Crystal, Symmetry, Method, Result
Ta3NbMn2, P4/mmm, DFT-r2SCAN, computed band gap with spin-orbit coupling 0.00 eV
CsFe(CO₃)₂, R-3, r²SCAN+U, nearest neighbours (C–O) 1.28 Å; nearest neighbours (Fe–O) 2.02 Å; nearest neighbours (Cs–O) 3.04 Å
Ba₂CuAlF₉, P2₁, DFT-HSE06, computed band gap 4.3 eV
Y₃Ni₈Rh, R-3m, DFT-r2SCAN, states at the Fermi level per eV per atom of its element (Y 4d) 0.41; states at the Fermi level per eV per atom of its element (Ni 3d) 0.69; states at the Fermi level per eV per atom of its element (Rh 4d) 0.44